First-principles data

At the r2SCAN level, SmHO2 (space group P21/m) shows a volume of 12.0 Å³ per atom.
According to r2SCAN, barium zinc germanide (Ba3Zn2Ge2) (space group Immm, no. 71) has a volume of 31.0 Å³ per atom.